Mg2PbSe4Sn (P2/m, #10) / TASK (remark: doubtful) / average electron effective mass 0.30 m0
Hf3O10Sr4 (I4/mmm, #139), (110)-plane biaxial strain: +1%, cell clamped out of plane / PBEsol / average electron effective mass 0.49 m0